Cr2GaN (space group No. 166) / PBEsol+DMFT / largest long-lived d-shell local moment in the paramagnetic state: 2.352 μ_B / highest instantaneous on-site magnetic moment of the d electrons: 2.904 μ_B